formula  symmetry  case  method  result
Pd<sub>5</sub>In<sub>2</sub>Ge  Pbam  -  r²SCAN  mass per unit volume 10.70 g/cm³; energy relative to competing phases 23 meV/atom; cohesive energy 4.19 eV atom⁻¹; D(E<sub>F</sub>) 0.34 per eV per atom
Hf<sub>2</sub>Zr<sub>5</sub>B<sub>4</sub>N<sub>4</sub>  R3m  no spin  r²SCAN  mass per unit volume 8.40 g/cm³; cohesive energy 7.13 eV atom⁻¹; D(E<sub>F</sub>) 0.409 per eV per atom
Mn<sub>5</sub>Co<sub>4</sub>Au<sub>4</sub>Sn  Cmmm  -  r²SCAN  mass per unit volume 11.66 g/cm³; cohesive energy 3.90 eV atom⁻¹; D(E<sub>F</sub>) 0.31 per eV per atom
Cs<sub>2</sub>La<sub>6</sub>Ge<sub>5</sub>Se<sub>7</sub>  P1  -  r²SCAN  mass per unit volume 5.06 g/cm³; energy relative to competing phases 125 meV/atom; cohesive energy 4.63 eV atom⁻¹